r2SCAN+rVV10 gives BaLaAuS3 (space group Cmcm) (remark: no self-trapped carrier was found) a STH binding energy of 0.00 eV. r²SCAN predicts that a neutral selenium-site vacancy (V(Se)) in CaSnSe2 (space group P4/mmm) has a change in net spin moment caused by a single vacancy of 0.00 Bohr magnetons.